| Formula | Space group | System | Method | Remark | Result |
|---|---|---|---|---|---|
| gallium zinc oxide (amorphous, 1 Ga per 2 Zn) | - | Ga atom (neighbours O at 1.79, 1.83, 1.92 and 1.93 Å; nearest metal Zn at 2.93 Å; 2.41 Å from the defect) at interstitial H (charge +1; as a hydroxyl; nearest metals Ga at 2.4 Å, Zn at 2.5 Å, Zn at 2.6 Å, Ga at 2.8 Å and Zn at 3.1 Å) | LAK ΔSCF on r2SCAN geometries | not checked against measurements; a learned potential made the glass; without the cell's charged background, about 0.2 eV higher per unit of positive charge | Ga 2p chemical shift in binding energy, referenced to the average of all Ga sites in the defect-free film 0.47 eV |
| monoclinic HfO2 | P21/c | Rh on Hf's site, net spin 1 μB at charge 0 and 0 μB at charge -1 | HSE06 hybrid DFT | the host also self-traps holes; such values missed their lab check | spectral width of the emission at T = 0 K (h⁺ capture, initial q = -1) 0.50 eV |